MgCdSSe (R3m) was studied in r²SCAN+SOC, where its hole mass (harmonic mean over directions) equals 0.454 m_e.
Within rVV10, C₈H₇ClO₂Ru (P1̄) (at 4 GPa) (remark: doubtful: the cell isn't fully relaxed) is found to have a hole mass (harmonic mean over directions) of 3.064 m_e.
Within HSE06, KScC₂O₆ (R3̄) (lattice fixed to that of KTlC₂O₆) (remark: doubtful) is found to have a hole mass (harmonic mean over directions) of 3.410 m_e.
Within PBEsol+D3(BJ), C₆H₂Cl₂O₄ (P2₁/c) (at 3 GPa) is found to have a hole mass (harmonic mean over directions) of 1.795 m_e.